Simulation summary

crystal	case	theory	remark	initial-state Zn 1s core-level binding energy shift relative to the Zn average in the defect-free film [eV]	initial-state chemical shift of the Zn 1s XPS binding energy from the same atom's defect-free value [eV]
a-InGaZnO₄ cooled at a rate of 3 × 10¹² K/s	Zn atom (bonded to 4 O; 1.72 Å from the defect) at an O vacancy (charge 0; the missing O was bonded to 1 In, 1 Ga and 2 Zn; nearest metals Zn at 1.4 Å, Zn at 1.7 Å, In at 2.3 Å, Ga at 2.7 Å and Ga at 3.1 Å)	r²SCAN	not checked against measurements; a learned potential made the glass; includes a lasting rearrangement of the glass; with the core hole its sign may differ	0.52	0.54